Computed values

When free-standing GeO2 in the rutile structure (P42/mnm, (001) slab, thickness = 10 cation layers) (2×2 cell, with 4 H2O taken up on each face per 78 Å² cell) is calculated with PBEsol on r²SCAN+rVV10 geometries (remark: not checked against measurements), the energy relative to bulk rutile (P42/mnm) and isolated H2O at 0 K is 111.9 meV per cation.